r2SCAN meta-GGA gives hexagonal TiNb2MoN4 (titanium niobium molybdenum nitride) (space group P-6m2) a cell volume per atom of 10 Å^3/atom.